Calculated properties

hexagonal tungsten disulfide (WS$_2$) (P$\bar{6}$m2), tungsten monovacancy (V$_{\mathrm{W}}$), site 2h at 1/3 2/3 0.32, in the growth that favours it most | r2SCAN+rVV10 with HSE06 band edges (remark: further charges may be stable) | formation energy in the +1 charge state with the Fermi level at the valence band maximum: 4.25 eV | formation energy in the 0 charge state with the Fermi level at the valence band maximum: 4.15 eV | formation energy in the -1 charge state with the Fermi level at the valence band maximum: 4.61 eV | formation energy in the -2 charge state with the Fermi level at the valence band maximum: 5.63 eV
CaZnF4 (I41/a), Zn on Ca's site | r2SCAN with HSE06 band edges (remark: further charges may be stable) | unpaired-spin count for q = +1: 1 | unpaired-spin count for q = 0: 0.00
tetragonal GaInN$_2$ (I$\bar{4}$2d), substitutional magnesium impurity at the gallium site (Mg$_{\mathrm{Ga}}$), in equilibrium with the phases into which the crystal would decompose | r2SCAN with HSE06 band edges | formation energy in the 0 charge state with the Fermi level at the valence band maximum: 1.92 eV | formation energy in the -1 charge state with the Fermi level at the valence band maximum: 1.97 eV
Bi(HSeO3)(SeO3) (Cc), S on O's site, site 4a at 0.24 0.23 0.13, in the growth that favours it most | r2SCAN+rVV10 with HSE06 band edges (remark: further charges may be stable) | formation energy in the +2 charge state with the Fermi level at the valence band maximum: 2.36 eV | formation energy in the +1 charge state with the Fermi level at the valence band maximum: 2.89 eV | formation energy in the 0 charge state with the Fermi level at the valence band maximum: 3.75 eV
rhombohedral cesium hexafluorobismuthate (CsBiF$_6$) (R$\bar{3}$), fluorine interstitial (F$_{\mathrm{i}}$) | HSE06 hybrid DFT | (+/0) donor level above the valence band: 1.25 eV | (+/0) donor level below the conduction band: 4.15 eV | (0/-) acceptor level above the valence band: 3.18 eV | (0/-) acceptor level below the conduction band: 2.22 eV
(10$\bar{1}$) monoclinic C$_6$H$_{12}$N$_2$O$_6$P$_2$Zn$_2$ surface (P2$_1$/c), H termination above a half layer of C, N and OH | r2SCAN+rVV10 | perpendicular relaxation of the outermost hydrogen atoms away from the slab's central plane: 0.17 Å
MgZn3O4 (Pmn21), N on O's site, site 2a at 0 0.17 0.62, in the growth that favours it most | r2SCAN with HSE06 band edges (remark: further charges may be stable) | formation energy in the 0 charge state with the Fermi level at the valence band maximum: 2.64 eV | formation energy in the -1 charge state with the Fermi level at the valence band maximum: 4.64 eV
orthorhombic Cs$_3$IO$_5$ (Cmcm), substitutional fluorine impurity at the oxygen site (F$_{\mathrm{O}}$), site 8g at 0.19 0.75 0.25 | r2SCAN with HSE06 band edges | unpaired-spin count for q = +1: 0.00 | unpaired-spin count for q = 0: 1 | unpaired-spin count for q = -1: 0.00